[revTPSS] TiVO₄ (space group P2₁/m) (remark: doubtful: it includes the strain energy of another functional's geometry): E_form = -2.57 eV per atom